First-principles data

r2SCAN+rVV10 on r2SCAN geometries predicts that one impact of a neutral 15 eV Ar atom on clean Mo(110) (normal impact on a slab at 0 K, aimed 0.1 Å away from the topmost Mo, with a top Mo atom 0.10 Å off the incident axis and another Mo, 2.1 Å deep, 1.47 Å off it, taken when the force acting on the projectile is strongest) (remark: not checked against measurements; one trajectory, not a mean) has an E_pot − E_pot(slab at rest, projectile at ∞) of 11.25 eV. PBEsol on rescaled r2SCAN geometries gives an interstitial hydrogen atom in ditantalum nitride [No. 162] (other low-energy H position, 6 Ta + 2 N coordination, distance to nearest ideal Ta site 2.14 Å) (remark: not checked against measurements) an energy relative to the most stable r2SCAN site (H with 6 Ta and 2 N neighbors) excluding zero-point energy of 0.06 eV. optB88-vdW//rev-vdW-DF2 predicts that L12 NbZn3 (remark: not checked against measurements) has a formation enthalpy of -0.2 eV atom⁻¹. r2SCAN on r2SCAN+rVV10 geometries predicts that a surface N atom (bonded to 2 H and Si, and to Mo of the adsorbate; 0.1 Å below the adsorbate-free surface's top heavy atom; N-Si 1.80 Å, N-adsorbate Mo 2.35 Å) beside intact adsorbed MoO2Cl2 on Si(100)-(2×1), with one NH2 and one H on each dimer, and every NH2 on the same side of the row (coverage 0.85 per nm²) (remark: at best metastable, as a reacted form is lower) has a Bader atomic charge q(N) in the electronic ground state of -1.61 e and a q_Bader(N) with the core hole (hole charge included) of -1.44 e. ωB97X-D3(BJ) gives gaseous CF3OCF3⁺ (doublet, cation of: bis(trifluoromethyl) ether) a Hirshfeld spin population on the O atom of 0.89. harmonic transition-state theory on r2SCAN+rVV10//rev-vdW-DF2 predicts that the reaction CH* → C* + H* on Mo/N-terminated β-Mo2N(001) (remark: the same calculation in rev-vdW-DF2 missed its lab check on barriers) has a log10(kf/s⁻¹) at 200 °C of 8.3, a log10(kf/s⁻¹) at 300 °C of 9.1, a log10(kf/s⁻¹) at 400 °C of 9.7 and a log₁₀(k_−1/s⁻¹), reverse step, per site with θ = 1 for each reacting adsorbate, T = 300 °C of 6.4. optB88-vdW//r2SCAN+rVV10 predicts that HfCl4 adsorbed on a full inhibitor layer of tris(dimethylamino)(methyl)silane (bound by SiMe(NMe2)3 + H* → SiC5H15N2* + C2H7N; 1.4 per nm²), less one molecule per cell, on amorphous SiO2 with 4.1 OH/nm² (supercell area of 1.45 nm²) (remark: not checked against measurements; one patch of a glass that a learned potential made; the slab has a lower form) has a molecular ΔE_ads (negative for binding) of -1.46 eV. CCSD(T)//ωB97X-D3(BJ) predicts that gaseous TiCl3I (name: trichloroiodotitanium) (remark: not checked against measurements; a large triples correction; probably a little low, as the bonds to iodine come out too short) has an EA_v of 2.29 eV and a VDE of the anion of 3.09 eV. DFT-r2SCAN gives the (31-44)-twin boundary in A3-structured Zr (remark: not checked against measurements; r2SCAN puts another bulk phase lower; a lower structure may exist; may depend on the cell's size; the boundary is a wide layer) a Griffith work of fracture to the crystal's plain, relaxed surfaces of 2.94 J/m². r2SCAN ΔSCF on r2SCAN+rVV10 geometries predicts that a C atom (bonded to 2 H, C and S) of intact adsorbed EtSH on ZrO2(-111) (monoclinic, hydroxylated, bridging OH at 4.5 nm⁻²) (coverage 0.75 × 10¹⁴ cm⁻²) (remark: its lab check passed, but had no case like this; at best metastable, as a reacted form is lower) has a C 1s BE (vs. E_vac of the adsorbate-free surface, one-point calibration to experiment) of 290.41 eV. DFT-r2SCAN predicts that migration of the hydrogen interstitial in zirconium disilicide [No. 63] (highest saddle point along the three-dimensional migration path, H adjacent to 2 Si and 2 Zr) has a lower vibrational energy ħω of H perpendicular to the migration path (host atoms fixed) of 138 meV and a higher H vibrational frequency ħω normal to the jump path in a rigid host lattice of 194 meV. PBEsol + Boltzmann transport with a constant mean free path predicts that CaNiIn4 [No. 63] (relaxed using the r2SCAN functional, a the shortest axis and b the longest) (remark: not checked against measurements) has a Δρ⊥/ρ0 (orbital, averaged over three axes, Bλ = 100 T·nm) of 3.4 %, a Δρ⊥/ρ0 (orbital, averaged over three axes, Bλ = 1000 T·nm) of 66 %, an ordinary (orbital) longitudinal magnetoresistance averaged over three axes at a field–mean-free-path product of 100 T nm of 1.3 % and an ordinary (orbital) longitudinal magnetoresistance averaged over three axes at a field–mean-free-path product of 1000 T nm of 19 %. LAK on r2SCAN geometries gives an In atom (bonded to 6 O; 2.92 Å from the defect) at an O vacancy holding two H (charge +2; as one H on metal and a hydroxyl; the missing O was bonded to 2 In and 1 Ga; nearest metals Ga at 1.9 Å, In at 2.3 Å, In at 2.3 Å, Ga at 3.6 Å and In at 3.7 Å) in amorphous In-Ga oxide (In:Ga = 1:1) (remark: such values missed their lab check, which had only other elements; a learned potential made the glass) a ¹¹⁵In NQCC (C_Q) of -195 MHz. ωB97X-D3(BJ) predicts that gaseous AsH(NH2)⁻ (singlet, anion of: amidohydridoarsenic) has a ZPE of 0.873 eV, an ω_min (harmonic) of 380 cm-1 and an ω_max (harmonic) of 3601 cm-1. ωB97M-V/SMD//B3LYP-D4 gives HF2⁻-mediated Si–N bond breaking in the Si(NH2)3-NHSiF3 cluster model of silicon nitride in water (extra explicit waters: 3, etchant: 1 M, mechanism: associative) (remark: this method missed its lab check; the change with temperature is unreliable; probably overstates the barrier, as another protonated group would leave first; ωB97M-V's Si-N barriers are far below those from measured etch rates) a ΔG‡(80 °C, largest rise from reactants or any earlier minimum) of 78.7 kJ mol⁻¹ and a log10 k (Eyring, per bond, k in s⁻¹, 80 °C, 1 M etchant) of 1.2. DFT-r2SCAN predicts that MgCuSn [No. 216] (remark: not checked against measurements) has a fraction of the Fermi surface area on open sheets of 92 % and a closed hole pocket share of the Fermi surface area of 8 %. ωB97M-V/C-PCM//B3LYP-D4 predicts that the reaction Si(OH)3-OSn(OH)3 + H3PO4 (aqueous Si–O cleavage, Sn silicate cluster model) (extra explicit waters: 3, etchant: 1 M, mechanism: associative) (remark: this method missed its lab check; the metal has fewer neighbors than in many solids, so may react far more easily than its film; the metal may hold too few waters; forms with a further bridge, which can be much lower, were left out) has a ΔG‡(25 °C, largest rise from reactants or any earlier minimum) of 52.0 kJ mol⁻¹ and a log10 k (Eyring, per bond, k in s⁻¹, 25 °C, 1 M etchant) of 3.7. ωB97M-V//ωB97X-D3(BJ) gives the WCl3 + H⁺ + 2e⁻ channel in the electron ionization of gas-phase WHCl3 (remark: not checked against measurements) a thermodynamic threshold (T = 0 K) of 16.27 eV. DFT (LDA) predicts that wurtzite AlN with Zr on 6.25% of the cation sites and compensating vacancies on 2.08% of the cation sites ((0001) film at -1% biaxial strain, one quasi-random Al44Zr3N48 cell) (remark: the same calculation in r2SCAN+rVV10 missed its lab check) has an ε∞,⊥ of 4.73 and a high-frequency dielectric constant parallel to the c axis of 5.00. BEEF-vdW on rescaled rev-vdW-DF2 geometries gives C in place of one Pt atom 1.0 Å below the Si-terminated PtSi(011) surface (axes b < a < c, C relaxes off the site) (remark: the same calculation in rev-vdW-DF2 missed its lab check on pure metals) a ΔE_sub for C replacing Pt, with μ(C) = E(CH4, gas) − 2 E(H2, gas) and μ(Pt) = E(solid Pt) per atom of 3.96 eV and a segregation energy ΔE_seg referenced to a like site 4.0 Å beneath the surface (negative values favour this site) of 0.02 eV. HSE06 on r2SCAN geometries predicts that an O atom (bonded to 2 In, 1 Ga and 1 Zn; 3.02 Å from the defect) at an O vacancy (charge 0; the missing O was bonded to 1 In, 2 Ga and 1 Zn; nearest metals Ga at 1.5 Å, In at 1.9 Å, Zn at 2.0 Å, Ga at 2.4 Å and In at 3.2 Å) in amorphous In-Ga-Zn oxide (In:Ga:Zn = 2:1:3) (remark: such values missed their lab check; a learned potential made the glass) has a ¹⁷O quadrupole coupling constant (C_Q) of 2.92 MHz. r2SCAN+rVV10 predicts that Zr(NEtMe)4 adsorbed on a free monolayer of MoS2 (coverage 0.72 per nm², intact) has a min. nonbonded d(Zr···S), Zr in adsorbate, S in surface of 3.89 Å, a largest change in d(Zr–N) from the free to the adsorbed molecule of 0.017 Å and a largest change in d(C–N) from the free to the adsorbed molecule of 0.010 Å. DFT-r2SCAN gives S substituting for Al at the metastable form of the coincidence interface of IrAl(110) with O-terminated α-quartz SiO2(0001) (solute replacing the most open Al atom, one per 1.27 nm², 10:6 surface-cell coincidence, 0° rotation, strain on SiO2 1.4% and -0.6%) (remark: not checked against measurements; an idealized interface, with no sites tried inside the SiO2; the partner has distorted; the clean interface may be only metastable; the host has moments that may be an artifact; the solute relaxes over 1 Å off that site) an E_seg vs. substitutional solute in bulk IrAl (E_seg < 0: segregation favored) of -2.90 eV. RPBE//r2SCAN+rVV10 gives RuO4 adsorbed on bare tetragonal W2N(001), of the β-Mo2N type (supercell area of 1.46 nm²) (remark: not checked against measurements; its electronic state is in doubt; the slab has a lower form) a molecular ΔE_ads (negative for binding) of -8.48 eV. rev-vdW-DF2 gives the reaction Nb(CH3)3Cl2(g) + Si3H8(g) → NbSi2(s) + SiCl2(g) + 5/2 H2(g) + 3 CH4(g) (remark: this method missed its lab check, putting depositions too far uphill) an electronic contribution to the reaction energy of -3.66 eV, a reaction free energy at 200 °C with each gas at 1 bar of -5.75 eV, a reaction free energy at 300 °C with each gas at 1 bar of -6.19 eV and a reaction free energy at 400 °C with each gas at 1 bar of -6.62 eV. ωB97X-D3(BJ) gives the gas-phase ligand exchange Ni(CH2CHCH2)Cp + AlH(CH3)2 → NiHCp + Al(CH2CHCH2)(CH3)2 a R_Ni–C (reacting bond in reactant 1) of 1.94 Å, a BO_Mayer(Ni–C) of the reacting bond in reactant 1 of 1.96, a net charge on the Ni atom in reactant 1 by Hirshfeld partitioning of 0.10 e, a length of the reacting Al–H bond in the second reactant of 1.59 Å, a Mayer bond order of the reacting Al-H bond in the second reactant of 0.94 and a Hirshfeld charge on Al in the second reactant of 0.55 e. PBE0-D3(BJ)//ωB97X-D3(BJ) gives the gas-phase dissociative ionization e⁻ + SiF2(SMe) → SiF2⁺ + SMe + 2 e⁻ (remark: not checked against measurements) a thermodynamic threshold (T = 0 K) of 12.41 eV. ωB97M-V/SMD//B3LYP-D4 gives OH⁻-mediated Si–N bond breaking in the Si(NHSiH3)2(NH2)-NH2 cluster model of silicon nitride in water (extra explicit waters: 3, etchant: 1 M, mechanism: associative) (remark: this method missed its lab check; ωB97M-V's Si-N barriers are far below those from measured etch rates) a ΔG‡ component at 25 °C from the electronic energy in vacuum of -68.7 kJ mol⁻¹, a solvation contribution to the Gibbs free energy of activation (implicit solvent, 25 °C) of 58.0 kJ mol⁻¹, a contribution of the zero-point energy change to the free energy of activation at 25 °C of 12.1 kJ mol⁻¹, a thermal correction to ΔH‡ at 25 °C (ZPE not included) of -2.9 kJ mol⁻¹ and an activation entropy term −TΔS‡ at 25 °C of 60.6 kJ mol⁻¹. r2SCAN-D4//ωB97X-D3(BJ) predicts that the gas-phase dissociative ionization e⁻ + ReF4 → ReF3 + F⁺ + 2 e⁻ (remark: not checked against measurements) has a thermodynamic threshold (T = 0 K) of 22.40 eV. ωB97M-V//ωB97X-D3(BJ) gives the gas-phase ion-pair formation e⁻ + B(OiPr)2 → B(OiPr)⁺ + OiPr⁻ + e⁻ (remark: not checked against measurements) a thermodynamic threshold (T = 0 K) of 10.44 eV. r2SCAN + SOC predicts that BaCuAs [No. 194] (relaxed using the r2SCAN functional) (remark: without dispersion, so weakly bound layers or chains may lie too far apart; its Fermi surface is small, so slight doping could change this greatly; it has a gap, or nearly one, in some functional, so may be no metal) has an average Fermi velocity of 3.39 ×10⁵ m/s. rev-vdW-DF2 gives adsorbed SiH2 on bare Ir(111) (coverage 0.98 per nm², reacted: split into SiH (on Ir) and H (on Ir), 1 Si-H bond opened) a shortest interfacial Si-Ir bond, adsorbate Si to substrate Ir of 2.32 Å.